When L12 CuPd₃ is calculated with rev-vdW-DF2 (remark: without LO-TO splitting), the ω_max(Γ) is 232 cm⁻¹.
When ordered In₂.₅Ga₀.₅S₄ (I4̄, #82) (at 4 GPa) is calculated with r2SCAN (remark: without LO-TO splitting), the ω_max(Γ) is 323 cm⁻¹.
We ran r2SCAN on HgRuMo (I4mm, #107) (remark: without LO-TO splitting) and found that its ω_max(Γ) is 248 cm⁻¹.
We ran r2SCAN on ordered In₀.₇₅Ga₀.₂₅Se₀.₂₅S₀.₇₅ (Pm, #6) (-2% isotropic strain within the (001) plane) (remark: without LO-TO splitting) and found that its ω_max(Γ) is 343 cm⁻¹.
When SnAg₂MgTe₄ (I4̄, #82) (+2.4% axial strain in the [100] direction) is calculated with HSE06 (remark: without LO-TO splitting), the ω_max(Γ) is 247 cm⁻¹.
We ran HSE06 on Y4P3Sb (Cmmm) (remark: without LO-TO splitting) and found that its ω_max(Γ) is 297 cm⁻¹.
We ran r2SCAN on ordered In₀.₅Al₀.₅P₀.₅As₀.₅ (Pmm2, #25) (remark: without LO-TO splitting) and found that its ω_max(Γ) is 399 cm⁻¹.
When Ba2SrMgS4 (Cmmm) is calculated with r2SCAN (remark: without LO-TO splitting), the ω_max(Γ) is 280 cm⁻¹.